Within PBEsol ΔSCF on r²SCAN geometries, a hafnium vacancy defect neighboring an interstitial hydrogen atom in m-hafnium(IV) oxide (charge -1, atom: Hf with 6 O at 2.03 to 2.21 Å, 3.5 Å from the defect) (remark: such values missed their lab check, which had only other elements; the frozen core may make Hf's shifts 10 to 20% too large) is found to have an EB(Hf 4f) − EB(Hf 4f, perfect crystal) of -0.12 eV.
Within PBEsol ΔSCF on r²SCAN geometries, a magnesium atom occupying a hafnium lattice site neighboring an oxygen vacancy defect in ordered Hf0.5Zr0.5O2 (Pc) (polar orthorhombic phase, Hf and Zr in alternate (001) planes, charge -2, on the O site with 2 Hf at 2.13 to 2.25 Å and 2 Zr at 2.13 to 2.26 Å, atom: Hf with 6 O at 2.06 to 2.21 Å, 2.1 Å from the defect) (remark: such values missed their lab check, which had only other elements; the frozen core may make Hf's shifts 10 to 20% too large) is found to have an EB(Hf 4f) − EB(Hf 4f, perfect crystal) of -1.05 eV.
Within LAK ΔSCF on r²SCAN geometries, a Hf atom (bonded to 6 O at 2.06 to 2.19 Å; 2.6 Å from the defect's centre; 2.9 Å into the monoclinic HfO2(010) from the electrode's outer plane) at interstitial H (2.2 Å into the monoclinic HfO2(010) from the electrode's outer plane) in a stack of monoclinic HfO2(010) sandwiched between TiN(001) electrodes with an excess of 3.7 O atoms/nm² (remark: atoms' shifts narrowly missed their lab check; one small model of the interface; a final state screened by an electron from the metal, up to 1 eV under the poorly screened one; the shift's zero is unsure by a few tenths of an eV; the frozen core made Hf's shifts 21% too large in test molecules) is found to have a BE(Hf 4f) − mean BE(Hf 4f in defect-free monoclinic HfO2(010), 3–5.5 Å from the metal) of 0.22 eV.
A Hf atom (bonded to 5 O at 2.02 to 2.34 Å and 1 Hf at 3.43 Å; 1.9 Å from the defect's centre; 2.2 Å into the amorphous HfO2 from the interface) at an O vacancy (charge 0; 3.1 Å into the amorphous HfO2 from the interface) in a stack of amorphous HfO2 on amorphous Al2O3 was studied in r²SCAN ΔSCF on HSE06 geometries (remark: atoms' shifts narrowly missed their lab check; one small model of the interface; the frozen core made Hf's shifts 21% too large in test molecules), where its Hf 4f CLS vs. mean BE inside defect-free a-HfO2 equals -0.06 eV.
A Hf atom (bonded to 5 O at 1.93 to 2.13 Å; 2.0 Å from the defect's centre; 1.3 Å into the amorphous HfO2 from the interface) at an O vacancy (charge +2; 0.3 Å into the amorphous HfO2 from the interface) in a stack of a-HfO2/a-SiO2 stack was studied in HSE06 ΔSCF (remark: atoms' shifts narrowly missed their lab check; one small model of the interface; includes a wider rearrangement of the stack; atoms move off their sites; the frozen core made Hf's shifts 21% too large in test molecules), where its Hf 4f CLS vs. mean BE inside defect-free a-HfO2 equals 0.95 eV.
Within PBEsol ΔSCF on HSE06 geometries, a Hf atom (bonded to 6 O at 1.95 to 2.39 Å and 1 H at 1.97 Å; bonded to the added H; 1.4 Å into the orthorhombic Hf0.5Zr0.5O2 from the interface) at interstitial H (charge -1; 1.1 Å into the orthorhombic Hf0.5Zr0.5O2 from the interface) in a stack of o-Hf0.5Zr0.5O2(100) on a-SiO2 (remark: atoms' shifts narrowly missed their lab check; one small model of the interface; the alloy is an ordered stand-in; the frozen core made Hf's shifts 21% too large in test molecules) is found to have a Hf 4f binding energy shift with respect to the same atom without the defect of -0.40 eV, an initial-state component of the Hf 4f CLS vs. the same atom in the defect-free cell of -0.30 eV and a contribution of final-state screening to the hafnium 4f XPS shift compared with the same atom without the defect of -0.10 eV.
A Hf atom (bonded to 6 O at 2.04 to 2.33 Å; 1.9 Å from the defect's centre; 0.4 Å into the amorphous HfO2 from the interface) at an O vacancy with added 2 H (charge +4; 0.3 Å into the amorphous In2O3 from the interface) in a stack of a-HfO2/a-In2O3 stack was studied in PBEsol ΔSCF on HSE06 geometries (remark: atoms' shifts narrowly missed their lab check; one small model of the interface; includes a wider rearrangement of the stack; atoms move off their sites; the passivant doesn't stay bonded at the defect; the frozen core made Hf's shifts 21% too large in test molecules), where its Hf 4f CLS vs. mean BE inside defect-free a-HfO2 equals 0.34 eV, its Hf 4f initial-state shift with respect to the average binding energy in the interior of the amorphous HfO2 without the defect equals 0.37 eV and its Hf 4f CLS, screening part (ref. mean line inside defect-free a-HfO2) equals -0.03 eV.
Within HSE06 ΔSCF, a Hf atom (bonded to 6 O at 1.94 to 2.20 Å; 2.8 Å from the defect's centre; 3.1 Å into the amorphous HfO2 from the SiO2/HfO2 interface nearest the channel's lower face) at interstitial H (charge +1; 1.0 Å into the amorphous HfO2 from the SiO2/HfO2 interface nearest the channel's lower face) in a stack of HfO2/SiO2 bilayer on (110) silicon (remark: atoms' shifts narrowly missed their lab check; one small model of the interface; a final state kept from drawing electrons into an empty level; the frozen core made Hf's shifts 21% too large in test molecules) is found to have a Hf 4f CLS vs. mean BE inside defect-free a-HfO2 of 0.59 eV.
Within HSE06 ΔSCF, a Hf atom (bonded to 7 O at 2.01 to 2.24 Å; 3.0 Å into the amorphous HfO2 from the interface) in a stack of HfO2-on-GaAs heterostructure with (110) substrate orientation (remark: atoms' shifts narrowly missed their lab check; one small model of the interface; the frozen core made Hf's shifts 21% too large in test molecules) is found to have an EB − ⟨EB⟩ for Hf 4f (average taken inside the amorphous HfO2) of -0.16 eV.